Within GGA-PBE, CuNa2F4 (No. 14) (+1% uniaxial deformation along [010]) (remark: doubtful) is found to have a directionally averaged hole effective mass (harmonic mean) of 8.248 mₑ.

Sn4ZrS10 (No. 164) was studied in PET-OMat-S+D3(BJ) (machine-learned potential), where its E_form equals -0.8 eV atom⁻¹.

ReVS2Te2 (No. 187) ((0001)-plane biaxial strain: +2%) was studied in PBE+D3(BJ), where its calculated band gap equals 0.0 eV.

InGaP2 (P3m1) was studied in PW91, where its E_form equals -0.3 eV atom⁻¹.

Within GGA-PBEsol, Sn2NiCuAg4 (No. 6) ((010)-plane biaxial strain: -3.6%) (remark: doubtful) is found to have a d_max from Sn to its first coordination shell of 2.941 angstrom.

ScInAg2O4 (No. 164) ((0001)-plane biaxial strain: -1%) was studied in GGA-PBEsol, where its strain along the (0001) plane normal equals 0.544 %.

Within GGA-PBE, face-centered cubic Pt (external pressure of 8 GPa) is found to have a density of states N(E) averaged over approximately EF ± 0.2 eV of 1.762 states/eV per atom and a mean Fermi velocity ⟨vF⟩ of 4.340 10⁵ m/s.

Within GGA-PBEsol, BiSnInAg9 (No. 38) (+0.75% uniaxial deformation along [100]) is found to have a lattice parameter a of 4.211 angstrom, a unit cell dimension b of 5.953 angstrom, a c lattice constant of 17.77 angstrom, a ρ_calc of 10.54 g cm⁻³, an average nearest-neighbor distance of 2.898 angstrom and a shortest Ag–neighbor distance in the first coordination shell of 2.872 angstrom.

Within GGA-PBEsol, GeHf5N8 (R-3m) is found to have a ρ_calc of 10.18 g cm⁻³, an average nearest-neighbor distance of 2.076 angstrom, a lattice parameter a of 6.357 angstrom, a c lattice constant of 15.06 angstrom and an average distance from the Hf site to the atoms in its nearest-neighbour shell of 2.134 angstrom.

A sheet of BiSb3Se3Te3 (+2.4% biaxial strain in its plane) was studied in GGA-PBE, where its average electron effective mass equals 0.10 mₑ.

NbZrSn2O6 (No. 25) (at the lattice parameters of Ge2ZrNbO6) was studied in optB88-vdW, where its density of states N(E) averaged over approximately EF ± 0.2 eV equals 0.233 states/eV per atom.

Ni3PtGeSi3 (No. 6) (+2.4% (001) biaxial strain, out-of-plane dimension fixed) was studied in GGA-PBE, where its calculated band gap equals 0.0 eV.

Within WC, Co4GeSi3 (P21) is found to have a density of states N(E) averaged over approximately EF ± 0.4 eV of 0.620 states/eV per atom.

Within GGA-PBEsol, ordered Ta0.25Nb0.75Se2 (No. 12) (external pressure of 5 GPa) is found to have a cell volume per atom of 20 Å^3/atom.

Within rev-vdW-DF2, ordered W0.5Mo0.5SeTe (No. 187) is found to have a shear modulus (VRH average) of 34.36 GPa, an isotropic Young's modulus in the Voigt–Reuss–Hill (VRH) scheme of 82.37 GPa, an elastic modulus C11 of 157.4 GPa, an elastic modulus C12 of 34.24 GPa and an elastic modulus C13 of 11.97 GPa.

Ti2N2ClBr (Pmm2) was studied in MACE-MPA-0+D3(BJ) (machine-learned potential), where its lowest q = 0 optical phonon frequency ν_opt (minus sign if imaginary) equals 81.65 1/cm.